Calculated properties

With RPBE//r2SCAN+rVV10, we obtain for gaseous GaF2(OCH3) (remark: only r2SCAN+rVV10 has a lab check's verdict) a dimerisation energy per dimer, negative if bound of -1.67 eV. Calculations on gaseous InF2Br with RPBE//r2SCAN+rVV10 (remark: only r2SCAN+rVV10 has a lab check's verdict) yield a dimerisation energy per dimer, negative if bound of -1.42 eV.